Calculations on the γ-line for a rigid shift of 1/3[-12-10] on the (10-10) plane of BeO (beryllium oxide) in P6₃mc, hexagonal (between atomic planes 1.54 Å apart, under 2% tensile biaxial strain in the plane) with LDA on r2SCAN geometries (remark: not checked against measurements) yield a γ_usf, relaxed parallel as well as perpendicular to the slip plane of 2620 mJ/m².
Calculations on the Si vacancy on the Lu-terminated (010) surface of CrB-type LuSi (ideal cut, lowest-energy termination) with PBEsol + transition-state theory with r2SCAN vibrations (remark: the same calculation in r2SCAN missed its lab check on pure metals' adatoms; uses lower magnetic states in which it wasn't relaxed; this ideal face wouldn't be stable in equilibrium) yield a log10 of the surface-defect hopping diffusivity in cm²/s at 300 °C, transverse to [001] of -29.6, a log10 of the surface-layer thickness–diffusivity product for mass transport (δD, cm^3 s^-1), 100 °C, across [001], at exact stoichiometry of -75.8, a log10 of the surface-layer thickness–diffusivity product for mass transport (δD, cm^3 s^-1), 300 °C, across [001], at exact stoichiometry of -52.1 and a log10 of the surface-layer thickness–diffusivity product for mass transport (δD, cm^3 s^-1), 400 °C, across [001], at exact stoichiometry of -45.6.
With r2SCAN+rVV10, we obtain for the reaction GaCH3(g) + H* → GaH(CH3)* (insertion in a surface bond) at a surface N atom on H-covered (000-1) surface of GaN (H on three top atoms in four, 1.05 nm² cell) a Ga–N distance for the bond formed in the reaction, in the product of 2.07 angstrom and a Ga–H distance for the bond formed in the reaction, in the product of 1.57 angstrom.
Calculations on the Cl_O defect in a-In-Ga-Zn-O with a cation ratio of In:Ga:Zn = 2:1:2 (at an O site originally bonded to Zn at 1.98 Å, In at 2.08 Å, In at 2.09 Å) with HSE (remark: a learned potential made the glass; not checked against measurements; one site in one model) yield an O-vacancy filling reaction energy vs. ½Cl₂ (q_empty = 0, q_filled = +1, EF at CBM, favorable below zero) of -1.93 eV and an O-vacancy filling reaction energy vs. ½Cl₂ (q_empty = +2, q_filled = +1, EF at CBM, favorable below zero) of -1.73 eV.
Calculations on the reaction H₂O* + Cl* → HCl* + OH* on the Co/Si-terminated CoSi₂(110) surface with harmonic transition-state theory on RPBE//rev-vdW-DF2 yield a log10 of the site-normalized forward rate constant in s⁻¹ at unit coverages, 200 °C of 8.3, a log10 of the site-normalized forward rate constant in s⁻¹ at unit coverages, 300 °C of 8.9, a log10 of the site-normalized forward rate constant in s⁻¹ at unit coverages, 400 °C of 9.3 and a log₁₀(k_−1/s⁻¹), reverse step, per site with θ = 1 for each reacting adsorbate, T = 300 °C of 11.1.
Calculations on intact adsorbed H2O2 on clean NiAl(110) surface (coverage 1.08 per nm²) with r2SCAN on r2SCAN+rVV10 geometries (remark: at best metastable, as a reacted form is lower) yield a work function of the adsorbate-covered surface of 4.79 eV.
With harmonic transition-state theory on optB88-vdW//rev-vdW-DF2, we obtain for the reaction SiH2OCH(CH2N(CH3)2)(CH3)* → SiHOCH(CH2N(CH3)2)(CH3)* + H* on Ni-terminated δ-Ni2Si(100) (axes b < a < c) (remark: the same calculation in rev-vdW-DF2 missed its lab check on barriers) a log10 of the forward rate constant in s⁻¹ at 200 °C of 9.1, a log10 of the forward rate constant in s⁻¹ at 300 °C of 9.8, a log10 of the forward rate constant in s⁻¹ at 400 °C of 10.3 and a log₁₀(k_−1/s⁻¹), reverse step, per site with θ = 1 for each reacting adsorbate, T = 300 °C of 11.9.
Calculations on C_S point defect in suspended monolayer 1T-HfS₂ with HSE (remark: the same atoms are lower as another defect; one charge is never the lowest in HSE06 (negative U); such values missed their lab check) yield an E(0/−1) - E_VBM of 1.37 eV, an E_CBM - E(0/−1) of 0.81 eV and a (0/-1) charge transition level relative to the vacuum level of -5.68 eV.
With GGA-PBEsol, we obtain for Bi at the Σ5 (310)[001] symmetric tilt grain boundary in fcc Au (one solute atom per 0.54 nm²) (remark: only its sign in r2SCAN was checked against measurements) a change in ideal work of separation per segregant atom, Rice-Wang thermodynamic model, segregant at its most favourable site on either fracture surface (negative if embrittling) of -0.70 eV.
With r2SCAN+rVV10, we obtain for magnesium-doped Hf₀.₅Zr₀.₅O₂ in the polar Pca2_1 phase, Mg on 3.12% of cation sites with compensating V_O on 1.56% of O sites ((111) film at +1% biaxial strain, one quasi-random Zr16Hf15MgO63 cell, uniform polarization reversal with oxygen crossing the cation planes, through Pbcm) a mean anion displacement between the two polarization states, relative to the cations of 0.725 angstrom and a path-averaged effective charge of an anion of -2.01 e.
With HSE, we obtain for substitutional antimony complexed with a silicon vacancy (SbSi–VSi) in Si (net spin 0 μB at charge +1 and 1 μB at charge 0) (remark: the spin is unsure; such values missed their lab check) an E(q = +1, Req of q = 0) − E(q = +1, Req of q = +1) of 0.11 eV, a Huang-Rhys parameter for charge state +1, from the relaxed geometry of charge state 0 of 5.9, a ħΩ (charge +1, +1/0 configuration coordinate) of 19 meV, an E(q = 0, Req of q = +1) − E(q = 0, Req of q = 0) of 0.13 eV, a Huang-Rhys parameter for charge state 0, from the relaxed geometry of charge state +1 of 6.4 and a ħΩ (charge 0, +1/0 configuration coordinate) of 21 meV.
With ωB97M-V//PBE0-D3(BJ), we obtain for the gas-phase reaction SeCl(NiPr2) → SeCl + NiPr2 (remark: not checked against measurements) a bond dissociation enthalpy (BDE) at 298 K of 223.9 kJ mol⁻¹, a Gibbs free energy of reaction at 298 K and 1 bar of 171 kJ mol⁻¹, a Gibbs free energy of reaction at 500 K and 1 bar of 135 kJ mol⁻¹ and a Gibbs free energy of reaction at 700 K and 1 bar of 99 kJ mol⁻¹.